DFT results

C₈H₉CuN₅O₃S (P-1) | r2SCAN+rVV10 | magnetization M 0.0 μB per atom
cesium silver palladium fluoride (Cs₂AgPdF₆) (Fm-3m) | r2SCAN | magnetic moment at the Ag site -0.11 Bohr magnetons | magnetic moment at the Pd site 0.82 Bohr magnetons
radium rhenium fluoride (RaReF₆) (R-3m) | r2SCAN | μ0M 0.28 T
lithium lutetium bromide (Li₃LuBr₆) (C2/c) | r2SCAN+rVV10 | minimum lithium–bromine bond distance d_min 2.69 angstrom | minimum lutetium–bromine bond distance d_min 2.73 angstrom
stillwellite-type PrGeBO₅ (P3₁) | r2SCAN | average atomic basin volume of praseodymium from Bader analysis 17.0 Å³ | average atomic basin volume of germanium from Bader analysis 7.9 Å³ | average atomic basin volume of boron from Bader analysis 1.2 Å³ | average atomic basin volume of oxygen from Bader analysis 13.9 Å³
ZnTeO₄ (C2/c) | r2SCAN | electron effective mass at 19° from the c axis 0.29 m₀ | electron effective mass along b 0.33 m₀ | electron eff. mass (19° off the (100) normal) 0.52 m₀
yttrium cobalt silicide (YCo₂Si) (Cmcm) | r2SCAN | C11 228 GPa | C12 88.4 GPa | C13 80.2 GPa | C22 200 GPa | C23 97.2 GPa | C33 242 GPa
Y₈BiAs₃Te₄ (R-3m) | r2SCAN+rVV10 | minimum yttrium–arsenic bond distance d_min 2.88 angstrom | minimum yttrium–bismuth bond distance d_min 3.02 angstrom | minimum yttrium–tellurium bond distance d_min 3.04 angstrom
Co₃(AsO₄)₂ (P2₁/c) | r2SCAN+U | shear elastic modulus 44.9 GPa | modulus of elasticity in tension 118 GPa | Poisson's ratio 0.31 | crystal density 4.89 g/cc | bulk modulus B 103 GPa | universal anisotropic index 0.31; vs expt.: density 5.2 g/cm³ (single crystal, X-ray density, X-ray diffraction)
MgInVS4 (Imma) | r2SCAN | computed band gap Eg 0.4 eV
Na₃Am₂(BO₃)₃ (Amm2) | r2SCAN | O 2p electron count per atom (filled states) 4.9 | occupied O 2p band center relative to the valence band maximum -4.45 eV
C₄H₅N₉Zn (P2₁/c) | r2SCAN+rVV10 | Vzz at the Zn nucleus 2.96 ×10²¹ V/m² | η of the EFG at Zn 0.37 | magnitude of the Zn quadrupole coupling constant 8.73 MHz | highest Zn NQR frequency 2.55 MHz
potassium lead oxide (K₄PbO₄) (P-1) | r2SCAN | bulk modulus B0 36 GPa
Sc₂Cr₄Si₃C₃ (C2/c) | r2SCAN | magnetization M 0.0 μB per atom
Ca₄H₅Si₃B₅O₂₀ (P1) | r2SCAN | non-SOC r2SCAN band gap 6.30 eV
C18H20Cl6N2Si2 (P-1) | r2SCAN+rVV10 | C11 14.8 GPa | C12 4.5 GPa | C13 7.5 GPa | C22 16.8 GPa | C23 9.3 GPa | C33 24.4 GPa
Ba-Au-Bi compound Ba₂Au₃Bi₅ (Ibam) | r2SCAN+rVV10 | Bi 6p electron count per atom (filled states) 3.7 | occupied Bi 6p band centre relative to EF -2.83 eV
Ba7BrClF12 (P-6) | r2SCAN | energy above hull (E_hull) 3 meV atom⁻¹ | atomization energy per atom 5.30 eV per atom | crystal density 5.23 g/cc
Sc₆Te₃Se₂S (C2/m) | r2SCAN | shear elastic modulus 45.5 GPa | modulus of elasticity in tension 114 GPa | Poisson's ratio 0.25 | crystal density 5.20 g/cc | bulk modulus B 74.9 GPa | universal anisotropic index 0.40
Na4PaO5 (I4/m) | r2SCAN | μ0M 0.088 T | P(EF) -100 %
lithium platinum germanide (Li₃Pt₂Ge₂) (R-3m) | r2SCAN | imaginary part of the interband dielectric function at 0.5 eV 23 | imaginary part of the interband dielectric function at 0.75 eV 15 | imaginary part of the interband dielectric function at 1 eV 15 | imaginary part of the interband dielectric function at 1.25 eV 15 | imaginary part of the interband dielectric function at 1.5 eV 11 | imaginary part of the interband dielectric function at 2 eV 12
Sc2TiPd3 (Cmmm) | r2SCAN | ΔEf -0.8 eV per atom
Ba₂OF₂ (Ibam) | r2SCAN | splitting of the top two valence bands 0.00 eV
Y-Ir-Al compound Y₂IrAl (P2₁/m) | r2SCAN | spectral reflectance R(λ) at 450 nm 42 % | spectral reflectance R(λ) at 550 nm 50 % | spectral reflectance R(λ) at 633 nm 59 % | spectral reflectance R(λ) at 650 nm 60 %
Mn2Fe3V(PO4)6 (R3) | r2SCAN+U | bulk modulus B0 136 GPa
Fe-Rh-Al compound FeRh₅Al₄ (P4/mmm) | r2SCAN | real part of the dielectric function at 633 nm 4.2 | imaginary part of the relative permittivity at 633 nm 18
thallium copper mercury bromide (Tl₂CuHgBr₆) (C2/m) | r2SCAN+rVV10 | electron effective mass along b 2.9 m₀ | electron effective mass at 2° from the c axis 16 m₀ | electron eff. mass (2° off the (100) normal) 43 m₀
Lu₂SeS₂ (Immm) | HSE06 | computed band gap Eg 2.6 eV
CoAuSb2 (P-3m1) | r2SCAN | spectral reflectance R(λ) at 450 nm 51 % | spectral reflectance R(λ) at 550 nm 52 % | spectral reflectance R(λ) at 633 nm 56 % | spectral reflectance R(λ) at 650 nm 57 %
potassium chromium oxide (K₂Cr₄O₁₃) (Pc) | r2SCAN | computed band gap Eg 2.2 eV
actinium magnesium vanadium nitride (AcMg₂VN₄) (Pmn2₁) | r2SCAN shifted to the HSE06 gap | energy at which direct absorption first reaches 1 per micrometre 3.70 eV | computed absorption threshold measured from the band-gap energy 0.30 eV | energy at which direct absorption first reaches 10 per micrometre 3.86 eV | α_dir(589 nm) 0.00 per μm | η_max of an ideal 0.5 μm thick solar cell (direct transitions only) 0.6 %
Pd-Cu-Bi compound Pd₅Cu₂Bi (I4/mmm) | r2SCAN | ħω_p (intraband, unscreened) 4.18 eV | minimum unscreened plasma energy over polarizations 4.04 eV | Q_LSP (−ε′/ε″) at 633 nm 0.31 | solar-weighted absorptance of an optically thick sample 36 % | T_vis of a 10 nm film 20 % | bandwidth of hyperbolic dispersion 0.00 eV